Cs2SrNiF6 [Fm-3m] by a learned potential, quasi-harmonic to first order, on a structure that the potential relaxed and DFT didn't => axial thermal expansivity (1/c)(dc/dT) at 300 K from an ML potential 15.6 ppm/°C
TaW$_2$B [Cmcm] by GGA-PBEsol => ΔH$_f$ -0.4 eV per atom
Cs2RbBi [P63/mmc] by r2SCAN+rVV10 => magnetic moment per atom 0.0 Bohr magnetons per atom
C14 ScMn2 [P63/mmc], no spin by r²SCAN => ΔH$_f$ 0.2 eV per atom